crystal & symmetry & functional & result \\
\hline
NbWCO & P3m1, trigonal & PBE & C44 -21.55 GPa \\
YHg & Pm-3m, cubic & r2SCAN & C44 39.95 GPa; Poisson's ratio ν$_{H}$ in the Hill approximation 0.316; speed of sound (longitudinal, polycrystalline) 3.474 km s⁻¹; speed of sound (shear waves, polycrystal) 1.801 km s⁻¹; Debye temperature from elastic constants 204.0 K \\
Rb$_{2}$SnPbI$_{6}$ & P4/mmm, tetragonal & PBEsol & C44 3.26 GPa \\
In$_{2}$PSb & P-4m2, tetragonal & PET-OMAD-S (machine-learned potential) & C44 29.11 GPa; Poisson's ratio ν$_{H}$ in the Hill approximation 0.305; hardness (Vickers, empirical estimate) 3.472 GPa; speed of sound (longitudinal, polycrystalline) 3.914 km s⁻¹; speed of sound (shear waves, polycrystal) 2.075 km s⁻¹; Debye temperature from elastic constants 222.9 K \\